{"formula": "low-density amorphous InGaZnO4 (4.75 g/cm³)", "case": "O atom (bonded to 2 In and 1 Ga; 3.35 Å from the defect) at an O vacancy (charge 0; the missing O was bonded to 3 In; nearest metals In at 1.9 Å, In at 2.1 Å, In at 2.4 Å, Ga at 3.3 Å and Ga at 3.6 Å)", "xc": "r2SCAN", "remark": "such values missed their lab check; a learned potential made the glass", "electric quadrupole coupling constant C_Q of the O-17 nucleus [MHz]": 5.18, "EFG tensor asymmetry": 0.36}
{"formula": "amorphous oxide of In and Ga in the atomic ratio 2:1", "case": "O atom (bonded to 3 In; 2.85 Å from the defect) at an O vacancy (charge 0; the missing O was bonded to 1 In and 2 Ga; nearest metals Ga at 2.0 Å, In at 2.1 Å, Ga at 2.3 Å, In at 2.4 Å and In at 3.2 Å)", "xc": "LAK on r2SCAN geometries", "remark": "such values missed their lab check; a learned potential made the glass", "electric quadrupole coupling constant C_Q of the O-17 nucleus [MHz]": -2.01}
{"formula": "amorphous 2:1:2 indium-gallium-zinc oxide", "case": "O atom (bonded to 3 In; 2.86 Å from the defect) at interstitial H (charge +1; as a hydroxyl; nearest metals In at 2.6 Å, Zn at 2.7 Å, In at 2.7 Å, In at 2.7 Å and In at 2.8 Å)", "xc": "LAK on r2SCAN geometries", "remark": "such values missed their lab check; a learned potential made the glass", "electric quadrupole coupling constant C_Q of the O-17 nucleus [MHz]": 3.65}
{"formula": "amorphous 4:2:3 indium-gallium-zinc oxide", "case": "O atom (bonded to 2 In, 1 Ga and 1 Zn; 3.73 Å from the defect) at an O vacancy holding two H (charge 0; as two H on metals; the missing O was bonded to 3 In; nearest metals In at 2.0 Å, In at 2.2 Å, In at 2.3 Å, Ga at 3.0 Å and Zn at 3.1 Å)", "xc": "HSE06 on r2SCAN geometries", "remark": "such values missed their lab check; a learned potential made the glass", "electric quadrupole coupling constant C_Q of the O-17 nucleus [MHz]": -2.89}
{"formula": "amorphous In-Ga-Zn oxide (In:Ga:Zn = 1:3:6)", "case": "O atom (bonded to 1 Ga and 3 Zn; 3.47 Å from the defect) at an O vacancy holding one H (charge +1; as H on metal; the missing O was bonded to 1 In, 1 Ga and 2 Zn; nearest metals Ga at 1.9 Å, Zn at 2.0 Å, Zn at 2.4 Å, In at 2.8 Å and Zn at 3.6 Å)", "xc": "r2SCAN", "remark": "such values missed their lab check; a learned potential made the glass", "electric quadrupole coupling constant C_Q of the O-17 nucleus [MHz]": 3.24, "EFG tensor asymmetry": 0.81}
{"formula": "amorphous 1:3:2 indium-gallium-zinc oxide", "case": "O atom (bonded to 2 Ga and 1 Zn at 1.83 to 2.06 Å), defect-free quenched configuration #4", "xc": "r2SCAN with semicore states", "remark": "such values missed their lab check; a learned potential made the glass", "electric quadrupole coupling constant C_Q of the O-17 nucleus [MHz]": 5.37}
{"formula": "amorphous oxide of In and Zn in the atomic ratio 1:1", "case": "O atom (bonded to 2 In and 2 Zn; 3.87 Å from the defect) at an O vacancy holding two H (charge +2; as one H on metal and a hydroxyl; the missing O was bonded to 2 In and 1 Zn; nearest metals Zn at 1.9 Å, In at 2.0 Å, In at 2.3 Å, In at 3.2 Å and In at 3.4 Å)", "xc": "r2SCAN", "remark": "such values missed their lab check; a learned potential made the glass", "electric quadrupole coupling constant C_Q of the O-17 nucleus [MHz]": 2.69, "EFG tensor asymmetry": 0.39}
{"formula": "amorphous In-Ga-Zn oxide (In:Ga:Zn = 4:1:1)", "case": "O atom (bonded to 3 In and 1 Zn; 3.71 Å from the defect) at an O vacancy (charge +2; the missing O was bonded to 1 In, 1 Ga and 2 Zn; nearest metals In at 2.3 Å, Zn at 2.4 Å, Zn at 2.5 Å, Ga at 3.1 Å and Zn at 3.2 Å)", "xc": "r2SCAN", "remark": "such values missed their lab check; a learned potential made the glass; includes a lasting rearrangement of the glass; the sign means little, as η is near 1", "electric quadrupole coupling constant C_Q of the O-17 nucleus [MHz]": -2.44, "EFG tensor asymmetry": 0.92}
{"formula": "amorphous oxide of In and Zn in the atomic ratio 5:1", "case": "O atom (bonded to 3 In and 1 Zn; 2.60 Å from the defect) at an O vacancy holding two H (charge 0; as two H on metals; the missing O was bonded to 4 In and 1 Zn; nearest metals Zn at 1.7 Å, In at 2.4 Å, In at 2.6 Å, In at 2.7 Å and In at 2.7 Å)", "xc": "r2SCAN", "remark": "such values missed their lab check; a learned potential made the glass", "electric quadrupole coupling constant C_Q of the O-17 nucleus [MHz]": -2.06, "EFG tensor asymmetry": 0.52}
{"formula": "amorphous oxide of In and Zn in the atomic ratio 1:3", "case": "O atom (bonded to 4 Zn; 2.74 Å from the defect) at an O vacancy holding one H (charge +1; as H on metal; the missing O was bonded to 2 In and 1 Zn; nearest metals Zn at 1.8 Å, In at 2.1 Å, Zn at 2.7 Å, In at 2.7 Å and Zn at 2.9 Å)", "xc": "r2SCAN", "remark": "such values missed their lab check; a learned potential made the glass; includes a lasting rearrangement of the glass", "electric quadrupole coupling constant C_Q of the O-17 nucleus [MHz]": 2.71, "EFG tensor asymmetry": 0.57}
{"formula": "amorphous 3:1:2 indium-gallium-zinc oxide", "case": "O atom (bonded to 2 Ga and 1 Zn; 3.09 Å from the defect) at interstitial H (charge -1; as a hydroxyl; nearest metals In at 2.7 Å, In at 2.8 Å, In at 2.8 Å, Ga at 2.9 Å and Zn at 3.3 Å)", "xc": "r2SCAN", "remark": "such values missed their lab check; a learned potential made the glass; it may ionize in a larger cell; metals trap two of the electrons, and in HSE06 such forms are almost never as stable as charge +1", "electric quadrupole coupling constant C_Q of the O-17 nucleus [MHz]": 4.78, "EFG tensor asymmetry": 0.14}
{"formula": "amorphous oxide of In and Ga in the atomic ratio 1:1", "case": "O atom (bonded to 3 In at 2.00 to 2.13 Å), defect-free quenched configuration #4", "xc": "r2SCAN with semicore states", "remark": "such values missed their lab check; a learned potential made the glass", "electric quadrupole coupling constant C_Q of the O-17 nucleus [MHz]": 4.15}
{"formula": "amorphous 10:1:1 indium-gallium-zinc oxide", "case": "O atom (bonded to 3 In and 1 Zn; 3.79 Å from the defect) at interstitial H (charge +1; as a hydroxyl; nearest metals In at 2.6 Å, In at 2.7 Å, In at 2.8 Å, Ga at 3.0 Å and In at 3.2 Å)", "xc": "LAK on r2SCAN geometries", "remark": "such values missed their lab check; a learned potential made the glass", "electric quadrupole coupling constant C_Q of the O-17 nucleus [MHz]": 2.51}
{"formula": "amorphous 5:1:3 indium-gallium-zinc oxide", "case": "O atom (bonded to 2 Ga and 1 Zn at 1.82 to 2.01 Å), defect-free quenched configuration #3", "xc": "r2SCAN", "remark": "such values missed their lab check; a learned potential made the glass", "electric quadrupole coupling constant C_Q of the O-17 nucleus [MHz]": 4.42, "EFG tensor asymmetry": 0.45}
{"formula": "amorphous 1:1:2 indium-gallium-zinc oxide", "case": "O atom (bonded to 1 In, 2 Ga and 1 Zn; 2.87 Å from the defect) at interstitial H (charge -1; as a hydroxyl; nearest metals Ga at 2.5 Å, In at 2.7 Å, Ga at 2.8 Å, In at 3.0 Å and Zn at 3.1 Å)", "xc": "r2SCAN", "remark": "such values missed their lab check; a learned potential made the glass; the structure isn't a minimum in HSE06; metals trap two of the electrons, and in HSE06 such forms are almost never as stable as charge +1; includes a lasting rearrangement of the glass", "electric quadrupole coupling constant C_Q of the O-17 nucleus [MHz]": 2.60, "EFG tensor asymmetry": 0.66}